Calculated properties

r²SCAN predicts that Y3CuAu2Cd2In [Amm2] has a states at the Fermi level per eV per atom of its element (Y 4d) of 1.10, a states at the Fermi level per eV per atom of its element (Cu 3d) of 0.073, a states at the Fermi level per eV per atom of its element (Au 5d) of 0.069, a states at the Fermi level per eV per atom of its element (Cd 4d) of 0.013, a states at the Fermi level per eV per atom of its element (In 5s) of 0.052 and a states at the Fermi level per eV per atom of its element (In 5p) of 0.57.
r²SCAN+U+rVV10 predicts that Tl2Cu3Br8 [C2/m] has a states at Fermi level with spin-orbit coupling of 0.34 per eV per atom.
r²SCAN+U predicts that Tutton salt Tl2Ni(SeO4)2·6H2O has an other spins edge below the valence band top of 0.11 eV and an other spins edge above the conduction band bottom of 0.04 eV.
r²SCAN gives ThCr2Si2-type LaPd2As2 a mean Bader basin volume (La) of 21.7 Å³, a mean Bader basin volume (Pd) of 18.4 Å³ and a mean Bader basin volume (As) of 19.7 Å³.
r²SCAN + spin-orbit coupling predicts that sodium orthoantimonate [P2/c] has a valence spin splitting of 0.00 meV, a valence spin splitting coefficient α of 0.00 eV Å, a conduction spin splitting of 0.00 meV and a conduction spin splitting coefficient α of 0.00 eV Å.
r²SCAN gives Ca6PdIn5 [Immm] a reflectance (450 nm) of 52 %, a reflectance (550 nm) of 53 %, a reflectance (633 nm) of 60 % and a reflectance (650 nm) of 62 %.
r²SCAN+U predicts that apatite-type Ba5Mn3O12F has a nearest neighbours (Mn–O) of 1.69 Å, a nearest neighbours (Ba–O) of 2.66 Å and a nearest neighbours (Ba–F) of 3.07 Å.
r²SCAN predicts that Ti3Nb3Si4 [Amm2] has a shear modulus of 127 GPa, a Young's modulus of 308 GPa, a Poisson ratio of 0.22, a density of 5.75 g/cm³, a hydrostatic bulk modulus of 182 GPa and a universal anisotropy index of 0.12.